First-principles data

In2Sn3Bi2 [Pnnm]; DFT-HSE06; calculated electronic band gap E_g with SOC included: 0.00 eV
Ta7Nb3 [P21/m]; DFT-r2SCAN; calculated electronic band gap E_g with SOC included: 0.00 eV
CaAu2Zn2In [P-3m1]; DFT-r2SCAN; calculated electronic band gap E_g with SOC included: 0.00 eV
Ag4SbTe2 [C2, no. 5]; DFT-HSE06; calculated electronic band gap E_g with SOC included: 0.00 eV